First-principles data

Compound; Space group; Functional; Remark; Energy of mixing from TaS2 and NbS2 in the R3m structure [meV/atom]
ordered Ta₀.₂₅Nb₀.₇₅S₂; R3m, rhombohedral; LDA; doubtful: it includes the strain energy of another functional's geometry; 0.530
ordered Ta₀.₇₅Nb₀.₂₅S₂; R3m, rhombohedral; r2SCAN+rVV10; doubtful: it includes the strain energy of another functional's geometry; -4.938